Simulation summary

| formula | system | theory | remark | result |
|---|---|---|---|---|
| Ru(0001), with a quarter layer of O in hcp hollows (2×2) | MoO2Cl2 adsorbed on a full inhibitor layer of butanethiol (bound by BuSH → C4H9S* + ½ H2; 5.7 per nm²), less one molecule per cell,, 1.76 nm² cell | optB88-vdW//r2SCAN+rVV10 | not checked against measurements; it binds more strongly between the inhibitors; the reference layer relaxed to a lower form | molecular E_ads, negative for exothermic adsorption -0.65 eV |
| non-crystalline HfO₂ with 6.7 surface OH groups per square nanometer | Si3H8 adsorbed, 1.19 nm² supercell | transition-state theory on HSE06-D3(BJ)//r2SCAN+rVV10 | not checked against measurements; one patch of a glass that a learned potential made | activation energy for molecular desorption from the Arrhenius equation at 250 °C 0.93 eV; log10 of the first-order rate constant for molecular desorption in s⁻¹ at 150 °C 6.0; log10 of the first-order rate constant for molecular desorption in s⁻¹ at 250 °C 8.1; log10 of the first-order rate constant for molecular desorption in s⁻¹ at 350 °C 9.5; log10 of the first-order rate constant for molecular desorption in s⁻¹ at 450 °C 10.5 |
| clean (111) surface of copper | reaction Hf(NMe2)4 → C8H23HfN4* + H* (by C-H scission; Hf(NMe2)4 = tetrakis(dimethylamido)hafnium) at a full inhibitor layer of butanoic acid (bound by nPrCOOH → C4H7O2* + ½ H2; 6.1 per nm²), 10 Pa gas pressure, 1.48 nm² cell | transition-state theory on optB88-vdW//r2SCAN+rVV10 | not checked against measurements; a surface atom is drawn up, over an unknown barrier; from a constrained structure, not a true saddle; with estimated vibrations | log k (base 10, k in s⁻¹) for the surface reaction from the adsorbed state at 250 °C -24.8 |
| W(110), with half a layer of O in threefold hollows (2×1) | reaction O-[C3H9Si]* + Hf(NMe2)4 → O-Hf(NMe2)3* + [C3H9Si]NMe2 (Hf(NMe2)4 = tetrakis(dimethylamido)hafnium) at a full inhibitor layer of (dimethylamino)trimethylsilane (bound by SiMe3(NMe2) → SiC3H9* + C2H6N*; 1.2 per nm²), 1.70 nm² cell, gas at 10 Pa | transition-state theory on r2SCAN+rVV10 | not checked against measurements; from a constrained structure, not a true saddle; with estimated vibrations | log10 of the frequency factor for reaction of the adsorbed molecule in s⁻¹ at 250 °C 8.1 |
| non-crystalline SiO₂ with 4.1 surface OH groups per square nanometer | reaction C7H5O2* + H* → PhCOOH at a full inhibitor layer of benzoic acid (bound by PhCOOH + OH* → C7H5O2* + H2O; 3.4 per nm²), 1.45 nm² supercell | transition-state theory on rev-vdW-DF2//r2SCAN+rVV10 | r2SCAN+rVV10 missed its lab check on layers' densities and losses; an unconfirmed saddle; one patch of a glass that a learned potential made; the slab has a lower form; with estimated vibrations | Arrhenius Ea,fwd at 250 °C 0.79 eV; common logarithm of the forward-reaction rate coefficient in s⁻¹ at 250 °C 5.8; log10 of the back-reaction rate constant in s⁻¹ at 250 °C 11.7 |
| bare TiN(100) | reaction AlH3(NMe3) → AlH3* + NMe3* (AlH3(NMe3) = trihydrido(trimethylamine)aluminium) at a full inhibitor layer of butanethiol (bound by BuSH → C4H9S* + ½ H2; 5.6 per nm²), 1.78 nm² cell, gas at 10 Pa | transition-state theory on r2SCAN+rVV10 | not checked against measurements; from a constrained structure, not a true saddle; the final products' energy is unknown; the inhibitors move aside, over an unknown barrier; the reference layer relaxed to a lower form; with estimated vibrations | lg(r_net / s⁻¹) per site, competing pathways excluded, T = 150 °C -50.8; lg(r_net / s⁻¹) per site, competing pathways excluded, T = 250 °C -41.1; lg(r_net / s⁻¹) per site, competing pathways excluded, T = 350 °C -34.4 |
| clean amorphous Al₂O₃ | reaction Ru(tmm)(CO)3 → Ru(tmm)(CO)2* + CO (Ru(tmm)(CO)3 = tricarbonyl(trimethylenemethane)ruthenium) at a full inhibitor layer of aniline (bound by aniline → C6H6N* + H*; 2.7 per nm²), 10 Pa gas pressure, 1.11 nm² cell | transition-state theory on optB88-vdW//r2SCAN+rVV10 | not checked against measurements; an unconfirmed saddle; one patch of a glass that a learned potential made; with estimated vibrations | log k (base 10, k in s⁻¹) for the surface reaction from the adsorbed state at 250 °C -10.9 |
| amorphous Si3N4 with 4.3 NH2 and 4.3 NH per nm² | reaction N-H* + Ru(tmm)(CO)3 → N-Ru(CO)3(tmm·H)* (Ru(tmm)(CO)3 = tricarbonyl(trimethylenemethane)ruthenium) at a full inhibitor layer of phenol (bound by phenol → C6H5O* + H*; 1.7 per nm²), less one molecule per cell,, 1.16 nm² cell | HSE06-D3(BJ)//r2SCAN+rVV10 | not checked against measurements; its edge-sharing tetrahedra may be unusually reactive; one patch of a glass that a learned potential made; the slab has a lower form | reaction energy from the separated reactants to the adsorbed products -0.41 eV |
| amorphous MoO3 with 4.1 OH per nm² (a model of molybdenum's native oxide) | reaction [C5H5N]* + Ru(tmm)(CO)3 → [C5H5N]Ru(tmm)(CO)2* + CO (Ru(tmm)(CO)3 = tricarbonyl(trimethylenemethane)ruthenium) at a full inhibitor layer of pyridine (bound by pyridine → C5H4N* + H*; 2.0 per nm²), 1.46 nm² cell | r2SCAN+rVV10 | not checked against measurements; a structure isn't fully relaxed; one patch of a glass that a learned potential made | reaction energy from the separated reactants to the adsorbed products 0.99 eV |
| clean (110) surface of molybdenum | reaction Mo(CO)6 → Mo(CO)6* (between the inhibitors) at a full inhibitor layer of (dimethylamino)trimethylsilane (bound by SiMe3(NMe2) → SiC5H14N* + ½ H2; 2.0 per nm²), 10 Pa gas pressure, 1.54 nm² cell | transition-state theory on optB88-vdW//r2SCAN+rVV10 | not checked against measurements; from a constrained structure, not a true saddle; its electronic state is in doubt; the inhibitors move aside, over an unknown barrier; the top may be a constrained point on the way into the layer; with estimated vibrations | log k (base 10, k in s⁻¹) for the surface reaction from the adsorbed state at 250 °C 2.9 |